{"compound": "zinc-blende GaP", "space_group": "F-43m", "system": "Cr on Ga's site, charge -2, spin 5/2, about Td symmetry, nucleus: P with 3 Ga at 2.31 Å and 1 Cr at 2.40 Å, 2.4 Å from the atom with the most spin, mean of 4 alike", "method": "hybrid DFT (HSE06)", "remark": "the isotropic part lacks core polarization", "isotropic ³¹P hyperfine coupling a [MHz]": -40.3, "axial ³¹P hyperfine coupling b (A∥ = a + 2b) [MHz]": -1.07}
{"compound": "zinc-blende indium(III) phosphide", "system": "Ga substituting for P, charge -1, spin 1/2, about C1 symmetry, nucleus: P with 4 In at 2.56 to 2.58 Å, 4.21 Å from the atom with the most spin", "method": "DD-PBE0 on HSE06 geometries", "remark": "the isotropic part lacks core polarization", "isotropic ³¹P hyperfine coupling a [MHz]": 74.7, "axial ³¹P hyperfine coupling b (A∥ = a + 2b) [MHz]": 22.3}